formula & space group & case & functional & remark & result \\
\hline
hydroxylated α-cristobalite SiO$_2$(101) (single silanols, 4.9 OH/nm²) & - & N atom (in C6H20HfN3O3Zr; bonded to 2 C and Zr; one of 3 alike) of the adsorbed product of the step Hf-O-H* + Zr(NMe2)4 → Hf-O-Zr(NMe2)3* + HNMe2 (earlier: HfCl4 binds at O-H and loses Cl as HCl, then H2O replaces the grafted group's Cl with OH, releasing HCl (three times)), 0.61 nm⁻² coverage & r2SCAN ΔSCF on r2SCAN+rVV10 geometries & its lab check passed, but had no case like this; the product may have lower forms & N 1s core-level binding energy (CLBE, from the surface's pre-adsorption vacuum level, aligned to one measured peak) 402.99 eV \\
diamond cubic Si & Fd-3m & Al on Si's site next to Pt on Si's site, charge 0, spin 1/2, about C1 symmetry, nucleus: Si with 1 Pt at 2.34 Å and 3 Si at 2.34 to 2.39 Å, 4.02 Å from the atom with the most spin & HSE06 & the isotropic part lacks core polarization & ²⁹Si a$_{iso}$ -26.0 MHz; b(²⁹Si) (A∥ = a + 2b) -9.09 MHz \\
gaseous RuI(CO)4 & - & name: tetracarbonyliodoruthenium & ωB97X-D3(BJ) & - & ZPE correction 0.925 eV \\
CH3CH2CH2C adsorbed on Ru(10-11) & - & - & r2SCAN+rVV10//rev-vdW-DF2 & the same calculation in rev-vdW-DF2 missed its lab check & formation energy (reference species: CH$_4$(g), H$_2$(g)) 1.66 eV \\
Mo_2 cluster adsorbed on Al(111) & - & most stable structure located, not reacted with the substrate & r2SCAN+rVV10 & this method missed its lab check; rests on an intact structure that is metastable against reacting with the surface & island binding energy per atom with respect to well-separated adatoms (> 0 if bound) 0.87 eV; energy cost of splitting off one atom as an isolated adatom 1.74 eV; energy per atom relative to the bulk metal 2.53 eV; binding energy per atom relative to free atoms (positive = bound) 3.46 eV \\
reaction Mo(cyclo[C(CH2CH2)CHCHCHCH])(EtCp)* → Mo(EtCp)* + cyclo[C(CH2CH2)CHCHCHCH]* on Mo(110) & - & - & RPBE//rev-vdW-DF2 & this method puts whole depositions too far uphill & reaction energy E$_{rxn}$, non-interacting separate adsorbates -0.07 eV \\
cleavage of the AlBr$_2$–F bond in gas-phase AlFBr$_2$ & - & - & PBE0-D3(BJ)//ωB97X-D3(BJ) & not checked against measurements & bond dissociation energy at 0 K 6.25 eV \\
hydroxylated m-HfO$_2$($\bar{1}$11) with terminal and bridging OH coverages of 2.3 and 2.3 nm⁻² & - & I atom (in HfI3; bonded to Hf) of the adsorbed product of the step O-H* + HfI4 → O-HfI3* + HI, 0.76 nm⁻² coverage & r2SCAN+rVV10 & the product may have lower forms & d_I-Hf 2.73 Å; height relative to the topmost heavy atom of the surface before adsorption 3.0 Å \\
Al$_3$Ta & I4/mmm, tetragonal & Al-rich by 0.2 at.%, D0_22 phase & RPBE + transition-state theory with r2SCAN vibrations & the same calculation in r2SCAN missed its lab check on diffusion in compounds; a lower path may exist & activation energy for net-transport (non-tracer) diffusion of Al along the c axis at 300 °C 2.94 eV; base-10 logarithm of the net-transport diffusion coefficient of aluminum along [001], as distinct from its tracer value, in cm²/s at 100 °C -39.8; base-10 logarithm of the net-transport diffusion coefficient of aluminum along [001], as distinct from its tracer value, in cm²/s at 300 °C -25.9; base-10 logarithm of the net-transport diffusion coefficient of aluminum along [001], as distinct from its tracer value, in cm²/s at 400 °C -22.1 \\
antipolar orthorhombic (Pbca) HfO2 with Pb on 3.12% of the cation sites and compensating vacancies on 1.56% of the O sites & - & stress-free, one quasi-random Hf31PbO63 cell & r2SCAN & not checked against measurements & shortest edge length of the pseudo-cubic unit cell 5.003 Å; second-longest pseudocubic lattice parameter 5.084 Å; longest pseudocubic axis 5.245 Å \\
aqueous-phase complexation reaction Sn(OH)$_4$(H$_2$O)$_2$ + C$_5$H$_8$O$_2$ ⇌ Sn(C$_5$H$_7$O$_2$)(OH)$_3$(H$_2$O) + 2 H$_2$O & - & ligand, in any protonation state: acetylacetonate & ωB97M-V/SMD//B3LYP-D4 with 12 explicit outer waters & not checked against measurements, and ωB97M-V/SMD's mean absolute error on binding constants is 1.8 log units & log K value for the reaction at 25 °C 4.1; standard reaction Gibbs energy at 25 °C -23.6 kJ/mol \\
single gas-phase pair of neutral He and Au atoms & - & lowest-energy state found, ratio of the interatomic potential to the unscreened nuclear repulsion & scalar-relativistic r2SCAN & not checked against measurements & screening function χ at an internuclear separation of 2.4 Å 0.000145; screening function χ at an internuclear separation of 2.6 Å 8.51e-05; screening function χ at an internuclear separation of 2.8 Å 4.73e-05 \\
In-Ga-Zn oxide (amorphous, 1:1:2 metal atomic ratio) & - & Ga atom (bonded to 4 O; 3.69 Å from the defect) at an O vacancy holding one H (charge -1; as H on metal; the missing O was bonded to 1 In, 1 Ga and 2 Zn; nearest metals Zn at 1.9 Å, Zn at 1.9 Å, In at 2.5 Å, Ga at 2.9 Å and In at 3.4 Å) & LAK on r2SCAN geometries & such values missed their lab check; a learned potential made the glass; it may ionize in a larger cell; metals trap two of the electrons, and in HSE06 such forms are almost never as stable as charge +1; includes a lasting rearrangement of the glass & ⁷¹Ga quadrupolar coupling constant C_Q 21.1 MHz \\
reaction NH3* + Br* → NH2* + HBr* on Si-terminated ZrSi2(021) (axes c < a < b) & - & - & rev-vdW-DF2 & not checked against measurements & reaction energy E$_{rxn}$, non-interacting separate adsorbates 0.95 eV \\
the gas-phase dissociative ionization e⁻ + Rh(C2H4) → Rh + C2H4⁺ + 2 e⁻ & - & - & r2SCAN-D4//ωB97X-D3(BJ) & not checked against measurements; a ground state's spin is unsure; an atom's spin-orbit lowering may be too small & reaction threshold energy from thermochemistry at 0 K 12.08 eV \\
ScAl7N8 & Cm & Sb on Al's site, an ordered alloy, on the 2a site with 4 N neighbours at a mean 1.91 Å, with the pure elements as reservoirs & r2SCAN with HSE06 band edges & not checked against measurements & formation energy ΔE$_f$ with the Fermi level at the center of the bandgap 5.90 eV; defect charge state q (E$_F$ at midgap) 2 e \\